a-Ga2O3, Ga atom (neighbours O at 1.87, 1.88, 1.91 and 2.05 Å; nearest metal Ga at 2.75 Å; 1.94 Å from the defect) at an O vacancy holding one H (charge 0; as H on metal; the missing O was bonded to 3 Ga; nearest metals Ga at 1.8 Å, Ga at 1.9 Å, Ga at 2.1 Å, Ga at 3.1 Å and Ga at 3.3 Å) / HSE06 on r2SCAN geometries (remark: not checked against measurements; a learned potential made the glass; this method's Ga and In couplings were 30 to 70% too small in two measured radicals; the isotropic part lacks core polarization; this form is never the stable one in HSE06) / isotropic average Tr(A)/3 of the ⁶⁹Ga hyperfine tensor: 880 MHz / ⁶⁹Ga hyperfine tensor principal component with the smallest absolute value: 846 MHz / intermediate-magnitude principal value of the ⁶⁹Ga hyperfine tensor: 849 MHz / principal value of A(⁶⁹Ga) with the largest magnitude: 946 MHz
amorphous Ga-Zn-O with Ga:Zn = 1:1, Ga atom (neighbours O at 1.87, 1.88, 1.98 and 2.04 Å; nearest metal Ga at 2.80 Å; 1.64 Å from the defect) at an O vacancy (charge +1; the missing O was bonded to 1 Ga and 2 Zn; nearest metals Ga at 1.6 Å, Zn at 1.9 Å, Zn at 1.9 Å, Zn at 3.4 Å and Zn at 3.5 Å) / DFT-r2SCAN (remark: not checked against measurements; a learned potential made the glass; this method's Ga and In couplings were 30 to 70% too small in two measured radicals; the isotropic part lacks core polarization; this form is never the stable one in HSE06) / isotropic average Tr(A)/3 of the ⁶⁹Ga hyperfine tensor: 670 MHz / ⁶⁹Ga hyperfine tensor principal component with the smallest absolute value: 643 MHz / intermediate-magnitude principal value of the ⁶⁹Ga hyperfine tensor: 646 MHz / principal value of A(⁶⁹Ga) with the largest magnitude: 721 MHz
underdense amorphous InGaZnO4 of density 4.75 g/cm³, Ga atom (neighbours O at 1.82, 1.84, 1.97 and 2.02 Å; H at 1.95 Å; nearest metal Zn at 2.89 Å; 1.95 Å from the defect) at interstitial H (charge 0; as H on metal; nearest metals Zn at 1.7 Å, Ga at 2.0 Å, Zn at 3.3 Å, Zn at 3.7 Å and In at 3.7 Å) / LAK on r2SCAN geometries (remark: a learned potential made the glass; the structure isn't a minimum in HSE06; the isotropic part lacks core polarization; this form is never the stable one in HSE06) / isotropic average Tr(A)/3 of the ⁶⁹Ga hyperfine tensor: -115 MHz / ⁶⁹Ga hyperfine tensor principal component with the smallest absolute value: -105 MHz / intermediate-magnitude principal value of the ⁶⁹Ga hyperfine tensor: -117 MHz / principal value of A(⁶⁹Ga) with the largest magnitude: -123 MHz
amorphous Ga-Zn-O with Ga:Zn = 2:1, Ga atom (neighbours O at 1.87, 1.91, 1.95 and 2.01 Å; nearest metal Ga at 2.81 Å; 1.75 Å from the defect) with the most spin in its sphere at an O vacancy (charge +1; the missing O was bonded to 3 Ga; nearest metals Ga at 1.8 Å, Ga at 1.9 Å, Ga at 2.7 Å, Ga at 3.4 Å and Zn at 3.4 Å) / LAK on r2SCAN geometries (remark: not checked against measurements; a learned potential made the glass; the isotropic part lacks core polarization; this form is never the stable one in HSE06) / isotropic average Tr(A)/3 of the ⁶⁹Ga hyperfine tensor: 1339 MHz / ⁶⁹Ga hyperfine tensor principal component with the smallest absolute value: 1294 MHz / intermediate-magnitude principal value of the ⁶⁹Ga hyperfine tensor: 1296 MHz / principal value of A(⁶⁹Ga) with the largest magnitude: 1428 MHz
amorphous Ga-Zn-O with Ga:Zn = 5:1, Ga atom (neighbours O at 1.84, 1.87, 1.91, 1.97 and 2.08 Å; nearest metal Ga at 2.89 Å; 4.48 Å from the defect) at an O vacancy (charge +1; the missing O was bonded to 1 Ga and 2 Zn; nearest metals Ga at 1.9 Å, Zn at 2.3 Å, Zn at 2.5 Å, Ga at 3.3 Å and Ga at 3.5 Å) / HSE06 on r2SCAN geometries (remark: not checked against measurements; a learned potential made the glass; this method's Ga and In couplings were 30 to 70% too small in two measured radicals; the isotropic part lacks core polarization; this form is never the stable one in HSE06) / isotropic average Tr(A)/3 of the ⁶⁹Ga hyperfine tensor: 35.8 MHz / ⁶⁹Ga hyperfine tensor principal component with the smallest absolute value: 33.8 MHz / intermediate-magnitude principal value of the ⁶⁹Ga hyperfine tensor: 34.6 MHz / principal value of A(⁶⁹Ga) with the largest magnitude: 39.1 MHz
amorphous InGaZnO_x (In/Ga/Zn molar ratio 1/4/1), Ga atom (neighbours O at 1.87, 1.95, 1.97, 1.97, 2.11 and 2.29 Å; nearest metal Ga at 2.89 Å; 4.45 Å from the defect) at an O vacancy (charge +1; the missing O was bonded to 1 In and 1 Ga; nearest metals Ga at 1.9 Å, In at 1.9 Å, Ga at 2.7 Å, Zn at 3.0 Å and Ga at 3.6 Å) / DFT-r2SCAN (remark: not checked against measurements; a learned potential made the glass; this method's Ga and In couplings were 30 to 70% too small in two measured radicals; the isotropic part lacks core polarization; this form is never the stable one in HSE06) / isotropic average Tr(A)/3 of the ⁶⁹Ga hyperfine tensor: 42.5 MHz / ⁶⁹Ga hyperfine tensor principal component with the smallest absolute value: 40.5 MHz / intermediate-magnitude principal value of the ⁶⁹Ga hyperfine tensor: 40.6 MHz / principal value of A(⁶⁹Ga) with the largest magnitude: 46.4 MHz
amorphous InGaZnO_x (In/Ga/Zn molar ratio 1/3/2), Ga atom (neighbours O at 1.85, 1.89 and 1.92 Å; nearest metal Ga at 2.85 Å; 1.82 Å from the defect) with the most spin in its sphere at an O vacancy holding one H (charge 0; as H on metal; the missing O was bonded to 2 Ga and 1 Zn; nearest metals Ga at 1.7 Å, Ga at 1.8 Å, Zn at 2.0 Å, Ga at 3.5 Å and Zn at 3.6 Å) / DFT-r2SCAN (remark: not checked against measurements; a learned potential made the glass; this method's Ga and In couplings were 30 to 70% too small in two measured radicals; the isotropic part lacks core polarization; this form is never the stable one in HSE06) / isotropic average Tr(A)/3 of the ⁶⁹Ga hyperfine tensor: 2904 MHz / ⁶⁹Ga hyperfine tensor principal component with the smallest absolute value: 2822 MHz / intermediate-magnitude principal value of the ⁶⁹Ga hyperfine tensor: 2823 MHz / principal value of A(⁶⁹Ga) with the largest magnitude: 3067 MHz
amorphous In-Ga-O with In:Ga = 1:5, Ga atom (neighbours O at 1.82, 1.86, 1.99 and 2.03 Å; nearest metal Ga at 2.81 Å; 1.82 Å from the defect) at an O vacancy (charge +1; the missing O was bonded to 3 Ga; nearest metals Ga at 1.6 Å, Ga at 1.8 Å, Ga at 2.1 Å, Ga at 3.2 Å and Ga at 3.9 Å) / LAK on r2SCAN geometries (remark: not checked against measurements; a learned potential made the glass; the isotropic part lacks core polarization; this form is never the stable one in HSE06) / isotropic average Tr(A)/3 of the ⁶⁹Ga hyperfine tensor: 604 MHz / ⁶⁹Ga hyperfine tensor principal component with the smallest absolute value: 563 MHz / intermediate-magnitude principal value of the ⁶⁹Ga hyperfine tensor: 564 MHz / principal value of A(⁶⁹Ga) with the largest magnitude: 683 MHz
amorphous Ga-Zn-O with Ga:Zn = 1:2, Ga atom (neighbours O at 1.80, 1.84 and 1.87 Å; nearest metal Zn at 2.89 Å; 1.73 Å from the defect) with the most spin in its sphere at an O vacancy (charge +1; the missing O was bonded to 2 Ga and 1 Zn; nearest metals Ga at 1.7 Å, Zn at 1.9 Å, Zn at 2.5 Å, Ga at 3.2 Å and Zn at 3.6 Å) / LAK on r2SCAN geometries (remark: not checked against measurements; a learned potential made the glass; the isotropic part lacks core polarization; this form is never the stable one in HSE06) / isotropic average Tr(A)/3 of the ⁶⁹Ga hyperfine tensor: 1407 MHz / ⁶⁹Ga hyperfine tensor principal component with the smallest absolute value: 1339 MHz / intermediate-magnitude principal value of the ⁶⁹Ga hyperfine tensor: 1339 MHz / principal value of A(⁶⁹Ga) with the largest magnitude: 1542 MHz
amorphous In-Ga-O with In:Ga = 1:2, Ga atom (neighbours O at 1.82, 1.94 and 1.98 Å; nearest metal Ga at 2.89 Å; 1.78 Å from the defect) with the most spin in its sphere at an O vacancy (charge +1; the missing O was bonded to 3 Ga; nearest metals Ga at 1.8 Å, Ga at 2.3 Å, Ga at 2.7 Å, Ga at 2.9 Å and Ga at 3.0 Å) / LAK on r2SCAN geometries (remark: not checked against measurements; a learned potential made the glass; it may ionize in a larger cell; the isotropic part lacks core polarization; this form is never the stable one in HSE06) / isotropic average Tr(A)/3 of the ⁶⁹Ga hyperfine tensor: 3392 MHz / ⁶⁹Ga hyperfine tensor principal component with the smallest absolute value: 3317 MHz / intermediate-magnitude principal value of the ⁶⁹Ga hyperfine tensor: 3319 MHz / principal value of A(⁶⁹Ga) with the largest magnitude: 3538 MHz
amorphous InGaZnO_x (In/Ga/Zn molar ratio 1/3/6), Ga atom (neighbours O at 1.84, 1.85 and 1.93 Å; nearest metal Zn at 2.97 Å; 1.85 Å from the defect) with the most spin in its sphere at an O vacancy (charge +1; the missing O was bonded to 2 Ga and 2 Zn; nearest metals Ga at 1.9 Å, Zn at 2.4 Å, Zn at 2.4 Å, Ga at 2.7 Å and Ga at 3.5 Å) / HSE06 on r2SCAN geometries (remark: not checked against measurements; a learned potential made the glass; this method's Ga and In couplings were 30 to 70% too small in two measured radicals; the isotropic part lacks core polarization; this form is never the stable one in HSE06) / isotropic average Tr(A)/3 of the ⁶⁹Ga hyperfine tensor: 2535 MHz / ⁶⁹Ga hyperfine tensor principal component with the smallest absolute value: 2459 MHz / intermediate-magnitude principal value of the ⁶⁹Ga hyperfine tensor: 2460 MHz / principal value of A(⁶⁹Ga) with the largest magnitude: 2686 MHz
amorphous InGaZnO_x (In/Ga/Zn molar ratio 4/2/3), Ga atom (neighbours O at 1.82, 1.87 and 1.94 Å; nearest metal Zn at 2.88 Å; 1.89 Å from the defect) with the most spin in its sphere at an O vacancy (charge +1; the missing O was bonded to 1 In, 1 Ga and 1 Zn; nearest metals Ga at 1.9 Å, Zn at 2.3 Å, In at 2.6 Å, Zn at 3.0 Å and In at 3.5 Å) / DFT-r2SCAN (remark: not checked against measurements; a learned potential made the glass; it may ionize in a larger cell; this method's Ga and In couplings were 30 to 70% too small in two measured radicals; the isotropic part lacks core polarization; this form is never the stable one in HSE06) / isotropic average Tr(A)/3 of the ⁶⁹Ga hyperfine tensor: 2804 MHz / ⁶⁹Ga hyperfine tensor principal component with the smallest absolute value: 2726 MHz / intermediate-magnitude principal value of the ⁶⁹Ga hyperfine tensor: 2727 MHz / principal value of A(⁶⁹Ga) with the largest magnitude: 2958 MHz